First-principles data

## orthorhombic CoHf6N4 (space group Cmcm)
r2SCAN results
calculated density: 13.42 g/cm3
formation energy with respect to competing phases: 1 meV atom⁻¹
cohesive energy: 7.15 eV atom⁻¹
electronic density of states at the Fermi level N(EF): 0.32 per eV per atom

## Ca2Rh3Au (space group R-3m)
PBEsol results
calculated density: 9.06 g/cm3
formation energy with respect to competing phases: -3 meV atom⁻¹
electronic density of states at the Fermi level N(EF): 0.75 per eV per atom

## hexagonal LaAuSn (space group P6_3mc)
r²SCAN+rVV10 results
calculated density: 9.71 g/cm3
formation energy with respect to competing phases: -78 meV atom⁻¹
cohesive energy: 4.80 eV atom⁻¹
electronic density of states at the Fermi level N(EF): 0.09 per eV per atom

## NbNiB2 (space group Pnma)
r2SCAN results
calculated density: 7.52 g/cm3
formation energy with respect to competing phases: -34 meV atom⁻¹
cohesive energy: 6.52 eV atom⁻¹
electronic density of states at the Fermi level N(EF): 0.23 per eV per atom

## tetragonal Sr4As2O (space group I4/mmm)
r²SCAN+rVV10 results
calculated density: 4.52 g/cm3
formation energy with respect to competing phases: -44 meV atom⁻¹
cohesive energy: 4.27 eV atom⁻¹

## orthorhombic MgPt2Sn2 (space group Pmmn)
r²SCAN+rVV10 results
calculated density: 11.10 g/cm3
formation energy with respect to competing phases: 46 meV atom⁻¹
cohesive energy: 4.83 eV atom⁻¹
electronic density of states at the Fermi level N(EF): 0.28 per eV per atom

## monoclinic BeGeAsP (space group Cc)
r2SCAN results
calculated density: 4.19 g/cm3
formation energy with respect to competing phases: 3 meV atom⁻¹
cohesive energy: 3.77 eV atom⁻¹

## orthorhombic TbCo4Ga (space group Cmmm)
r2SCAN results
calculated density: 8.87 g/cm3
formation energy with respect to competing phases: 12 meV atom⁻¹
electronic density of states at the Fermi level N(EF): 0.51 per eV per atom

## orthorhombic Sc2Rh3Au3 (space group Pmmm)
r2SCAN results
calculated density: 12.76 g/cm3
formation energy with respect to competing phases: -1 meV atom⁻¹
cohesive energy: 5.04 eV atom⁻¹
electronic density of states at the Fermi level N(EF): 0.84 per eV per atom

## Li2In2SiS6 (space group Cc)
r2SCAN results
calculated density: 3.13 g/cm3
formation energy with respect to competing phases: -9 meV atom⁻¹
cohesive energy: 3.80 eV atom⁻¹
experimental value: density = 3.203 g/cm³ (monoclinic, from X-ray cell)

## tetragonal Rb3MgH5 (space group I4/mcm)
r²SCAN+rVV10 results
calculated density: 2.55 g/cm3
formation energy with respect to competing phases: 20 meV atom⁻¹
cohesive energy: 2.09 eV atom⁻¹

## orthorhombic LuGe2 (space group Cmcm)
r2SCAN results
calculated density: 8.83 g/cm3
formation energy with respect to competing phases: 8 meV atom⁻¹
cohesive energy: 4.60 eV atom⁻¹
electronic density of states at the Fermi level N(EF): 0.38 per eV per atom